First-principles data

GGA-PBEsol run on L12 AuPd3 finished: electron-phonon interaction constant lambda = 0.237, electronic MFP λe (T = 300 K) = 15.99 nm
GGA-PBEsol run on Mg-Zr-Pd compound MgZr2Pd3 [P4/mmm] finished: lowest optical-branch frequency at the BZ center (negative for an imaginary mode) = 66.76 cm⁻¹
GGA-PBEsol run on Ba-Al compound BaAl4 [I4/mmm] finished: bulk modulus B = 56 GPa
r²SCAN run on MoP2 (molybdenum phosphide) [Cmc2_1], +4.5% shear strain between [001] and [010] (remark: doubtful) finished: electron-phonon interaction constant lambda = 0.179, electronic MFP λe (T = 300 K) = 15.87 nm
CHGNet 0.3.0+D3(BJ) (machine-learned potential) run on BN [F-43m], +3% shear strain between [110] and [001] finished: lowest optical-branch frequency at the BZ center (negative for an imaginary mode) = 732.5 cm⁻¹
r2SCAN+D4 run on LiSrCuF6 (lithium strontium copper fluoride) [P312], +2.25% uniaxial strain along [1-100] finished: magnetic moment = 0.22 Bohr magnetons per atom
r2SCAN+SOC run on Ga7P3Bi3Sb [R3m] finished: density of states N(E) averaged over approximately EF ± 0.4 eV = 0.090 states/eV per atom
PET-OMat-S (machine-learned potential) run on Ga3AsBi2 [Cmc2_1] finished: ΔHf = -0.05 eV atom⁻¹
r²SCAN run on Ni2PdS4 (nickel palladium sulfide) [Cmmm] finished: lowest optical-branch frequency at the BZ center (negative for an imaginary mode) = 85.82 cm⁻¹
r²SCAN run on PbSrBr2Cl2 [P-4m2] finished: one-third of the trace of the high-frequency dielectric tensor = 3.741, long-wavelength index of refraction (isotropic average) = 1.934, optical birefringence (extraordinary minus ordinary) = -0.054
GGA-PBEsol run on InTe (indium telluride) [Fm-3m], -1.2% biaxial strain in the (111) plane finished: density of states N(E) averaged over approximately EF ± 0.2 eV = 0.453 states/eV per atom, average Fermi velocity = 10.24 10⁵ m/s, E_strain = 1.691 meV/atom, average in-plane stress (σxx + σyy)/2 (tensile > 0) = -0.769 GPa
GGA-PBEsol run on IrPSe [P2_13] finished: ε(0) = 19.9
HSE run on Rb3ScBr6 (rubidium scandium bromide) [R-3] finished: calculated band gap = 4.91 eV
GGA-PBEsol run on Cs2TlInTe2 (cesium thallium indium telluride) [Pm], 2 + 2 superlattice finished: volume per atom = 43.4 Å³/atom
HSE run on Ni-Au-Ga compound Ni2AuGa [P4/mmm], -1.2% biaxial strain in the (001) plane (remark: without LO-TO splitting) finished: highest phonon wavenumber at q = 0 (without LO–TO splitting) = 242 cm⁻¹
HSE run on AlMg2In3Y3La3 [Imm2] finished: ΔHf = -0.48 eV atom⁻¹